Hg2WO4 (C2/c), temperature: 900, carriers: holes, doping: 19 / r2SCAN+U / effective phonon energy for polar optical scattering 32 meV / longitudinal elastic modulus (AMSET input) 91 GPa